| Crystal | Space group | Case | Functional | Remark | Result |
|---|---|---|---|---|---|
| AlRuO4 | P21/c | (001) surface, ending in 2 O over AlRu | r²SCAN | - | surface energy per unit area 1.64 J/m² |
| Si | - | Sb<sub>Si</sub>-N<sub>i</sub> pair | r²SCAN | - | E<sub>bind</sub> (Sb<sub>Si</sub> (q = +1) + N<sub>i</sub> (q = +1) -> (Sb<sub>Si</sub>-N<sub>i</sub>) (q = +2), positive if bound) 0.03 eV; E<sub>bind</sub> (Sb<sub>Si</sub> (q = +1) + N<sub>i</sub> (q = 0) -> (Sb<sub>Si</sub>-N<sub>i</sub>) (q = +1), positive if bound) 0.34 eV; E<sub>bind</sub> (Sb<sub>Si</sub> (q = +1) + N<sub>i</sub> (q = -1) -> (Sb<sub>Si</sub>-N<sub>i</sub>) (q = 0), positive if bound) 0.74 eV |
| Li2ZnSiO4 | P21/c | (010) surface, ending in LiZnO2 over SiO | r²SCAN | - | surface energy per unit area 0.88 J/m² |
| CuAlTeSe | Cc | F<sub>Se</sub> | HSE | further charges may be stable | E(+1/−1) - E<sub>VBM</sub> 1.40 eV; E<sub>CBM</sub> - E(+1/−1) 0.76 eV |
| Hf-Rh-Ga compound HfRhGa | P-62m | - | r²SCAN | - | closest Rh–Ga contact distance 2.58 Å; closest Hf–Rh contact distance 2.77 Å |
| (100) C<sub>10</sub>H<sub>18</sub>O<sub>4</sub>Sn<sub>2</sub> surface | P-1 | outermost layer H (out of H<sub>3</sub>C<sub>2</sub>O<sub>2</sub>), subsurface H<sub>2</sub>C (out of H<sub>3</sub>C), H, C, Sn, 2 H, H (out of H<sub>3</sub>C), H<sub>4</sub>O, C, H<sub>3</sub>C, H<sub>2</sub>C<sub>2</sub>O<sub>2</sub> (out of H<sub>3</sub>C<sub>2</sub>O<sub>2</sub>) and C, from the bulk band edges | HSE | - | electron affinity χ 1.42 eV |
| Na<sub>3</sub>SbO<sub>3</sub> | I-43m | V<sub>O</sub> | r2SCAN with HSE06 band edges | further charges may be stable | E(+2/+1) - E<sub>VBM</sub> 0.51 eV; E<sub>CBM</sub> - E(+2/+1) 3.58 eV; E(+1/0) - E<sub>VBM</sub> 1.84 eV; E<sub>CBM</sub> - E(+1/0) 2.25 eV |
| ZnInAsTe | R3m | Al<sub>Zn</sub>, at the allowed chemical potentials that minimize its formation energy | r2SCAN+rVV10 with HSE06 band edges | - | formation energy E<sub>f</sub> of the defect with charge +1 for a Fermi level at the top of the valence band -0.40 eV; formation energy E<sub>f</sub> of the defect with charge 0 for a Fermi level at the top of the valence band 0.61 eV |